I4/m Nb5Se4(110) on P6/mmm NbAu2(10-10) by r2SCAN+rVV10 => work of separation 2.51 J/m², shortest distance across 2.62 Å, contact potential -0.14 eV
amorphous SiO₂/predominantly crystalline HfO₂ with an oxide layer of 50% promethium and 50% samarium at 10.9×10¹⁴ cations/cm² by DFT-r2SCAN (remark: a learned potential made the glass; this method failed its lab check) => threshold shift -0.766 V, added thickness 4.096 Å, energy per cation from its crystalline oxide -0.196 eV
amorphous PrYO₃/4H-SiC by dielectric-dependent PBE0 (remark: a learned potential made the glass; 4f levels left out) => calculated insulator gap 5.382 eV
film of orthorhombic SrGa₂Te₄(010) on trigonal Te(101̄0) by r2SCAN+rVV10 => work of separation 0.33 J/m², shortest distance across 3.18 Å, interface dipole -0.51 eV
amorphous Al0.6Er0.4O1.5 on Si by DFT-r2SCAN (remark: a learned potential made the glass; this method failed its lab check) => insulator density 5.586 g/cm³, insulator's optical permittivity 3.101
Sb(0001)/sinoite-type Si₂N₂O(010) by r2SCAN+rVV10 (remark: this method failed its lab check) => work of separation 0.45 J/m², work of adhesion (at most twice the metal's surface energy) 0.45 J/m², contact angle 60 degrees
Ga₂AsP(001) covered by Ti₃Cu₄ by DFT-r2SCAN => interface energy -0.31 J/m²
B_Ge at the NiGe(010)/Ge(001) interface, 1.55 x 10^14 cm^-2 by DFT-r2SCAN (remark: an idealized interface; this method failed its lab check) => energy relative to the main interface site (in place of Ge, in the interior of Ge) 0.76 eV, energy relative to the main interface site (in place of Ge, in the seventh atomic layer of Ge) 0.70 eV, energy relative to the main interface site (in place of Ge, in the third atomic layer of Ge) 0.59 eV, energy relative to the main interface site (in place of Ge, in the first atomic layer of Ge) 0.89 eV, energy relative to the main interface site (in place of Ge, in the first atomic layer of NiGe) 0.00 eV, energy relative to the main interface site (in place of Ge, in the second atomic layer of NiGe) 0.16 eV
AlAs₀.₁₂₅Sb₀.₈₇₅/GaSb heterojunction on a (001) GaSb substrate by HSE06+SOC => electron barrier from the first layer into the second -0.405 eV, hole barrier from the first layer into the second -0.514 eV, calculated first layer's gap 1.508 eV, calculated second layer's gap 0.589 eV
orthorhombic Ta₃N₅(001) on an orthorhombic P(010) substrate by r2SCAN+rVV10 with HSE06 band edges => valence offset (film less substrate) -0.85 eV, conduction offset (film less substrate) 1.00 eV
film of tetragonal Sr₂TiO₄(001) on tetragonal ZnGa₂Se₄(100) by r2SCAN+rVV10 => work of separation 0.32 J/m², shortest distance across 2.97 Å, interface dipole -0.73 eV
Al substituting for Si at the NiSi(001)/Si(001) interface, 1.12 x 10^14 cm^-2 by DFT-r2SCAN (remark: the contact is strongly strained; an idealized interface; this method failed its lab check) => energy relative to the main interface site (in place of Si, in the fifth atomic layer of NiSi) 0.05 eV, energy relative to the main interface site (in place of Si, in the interior of NiSi) 0.11 eV
film of cubic SrF₂(110) on chalcopyrite MgGeP₂(100) by r2SCAN+rVV10 => work of separation 0.31 J/m², shortest distance across 1.72 Å, interface dipole -1.35 eV
Fm-3m TiN(100) on I4/mcm Co2B(110) by r2SCAN+rVV10 => work of separation 2.96 J/m², shortest distance across 1.95 Å, contact potential -2.01 eV
I4/mmm HfH2(101) on F-43m AlSb(110) by r2SCAN+rVV10 with HSE06 band edges (remark: this method failed a lab check: a barrier's change between two metals on one substrate) => electron barrier 0.84 eV, hole barrier 0.72 eV
Zn in place of Ge or Si at the interface of Si0.75Ge0.25 on Si(110), 1.19×10¹⁴ per cm² by DFT-r2SCAN (remark: the alloy is an ordered stand-in) => segregation energy (from the interior of Si) -0.21 eV, segregation energy (from the interior of Si0.75Ge0.25) 0.04 eV, partition energy (inside Si0.75Ge0.25 less inside Si) -0.24 eV
cubic Si(100) on a cubic FeSi(100) substrate by r2SCAN+rVV10 with HSE06 band edges => valence offset (film less substrate) 0.19 eV, conduction offset (film less substrate) -0.15 eV [experimental value: FeSi on Si: Schottky barrier for electrons = 0.62 eV ((100) face, n-type Si, polycrystalline silicide)]
Nb(110) on Y2O3(110) (bixbyite structure) by r2SCAN+rVV10 => spacing 2.31 Å
Si(110) covered by Pd by DFT-r2SCAN => interface energy -4.03 J/m²
film of tetragonal FeNi(101) on rhombohedral Cs₂O(0001) by r2SCAN+rVV10 => shortest distance across 3.60 Å, interface dipole 3.45 eV
film of cubic YSb(100) on tetragonal SrTiN₂(001) by r2SCAN+rVV10 (remark: this method failed a lab check: work of separation) => work of separation 0.50 J/m²
amorphous Si₀.₈Al₀.₂O₁.₆₃N₀.₁₈/4H-SiC by dielectric-dependent PBE0 (remark: a learned potential made the glass) => calculated insulator gap 8.224 eV
tetragonal ZnGeP₂(100) on a cubic ZnS(100) substrate, lattice match 2 by DFT-HSE06 (remark: not checked against measurements) => valence offset (film less substrate) 0.78 eV, conduction offset (film less substrate) -0.76 eV
crystalline V₃YN₄/amorphous ZrO₂ stack, with 2 interfacial O atoms per nm² by DFT-r2SCAN (remark: a learned potential made the glass; this method failed its lab check) => effective work function 4.019 eV
largely disordered AuBa on amorphous ZrO2 with 7 O/nm² between them by DFT-r2SCAN (remark: a learned potential made the glass; this method failed its lab check) => effective work function 4.301 eV
film of B₂₇-TiB(101) on tetragonal Ag₄SiO₄(101) by r2SCAN+rVV10 (remark: this method failed a lab check: work of separation) => work of separation 4.69 J/m²
La(111)/MnP-type PtSi(011) by r2SCAN+rVV10 => spacing 1.90 Å
Fd-3m PrPt2(100) on C2/m Ni3Sn4(001) by r2SCAN+rVV10 => work of separation 2.67 J/m², shortest distance across 2.58 Å, contact potential -0.17 eV
film of rhombohedral RbDyO₂(0001) on rhombohedral InSe(0001) by r2SCAN+rVV10 => work of separation 0.29 J/m², shortest distance across 3.62 Å, interface dipole -2.60 eV
Pd(111)/HfO₂(001) (tetragonal zirconia type) by r2SCAN+rVV10 (remark: this method failed a lab check: a work of adhesion's change between two substrates) => work of separation 1.14 J/m², work of adhesion (at most twice the metal's surface energy) 1.14 J/m², contact angle 113 degrees
Immm Ti3B4(001) on Fm-3m HfO2(111) by r2SCAN+rVV10 (remark: this method failed a lab check: work of separation) => work of separation 2.07 J/m²
AlGaN₂(0001) covered by TaIr₃ by DFT-r2SCAN => interface energy 1.83 J/m²